Computed values

Compound & Symmetry & Case & Method & Remark & Result \\
\hline
BiSb₅Se₆Te₃ & P1 & Vac_Se[0] (site 6 of 6), 30-atom supercell, elemental reference states & optPBE-vdW & doubtful: it includes the strain energy of another functional's geometry & E_f 1.44 eV \\
Pd₃PtNi₄Sn₈ & I4mm & - & r²SCAN & - & E_f -0.18 eV/atom \\
Ir₃Rh₂ & I4/mmm & - & r²SCAN & - & a 2.703 angstrom; unit-cell edge length c 19.18 angstrom \\
Zr₂Pt₂Ga & C2/c & - & vdW-DF2 & doubtful: it includes the strain energy of another functional's geometry & E_f -0.78 eV/atom \\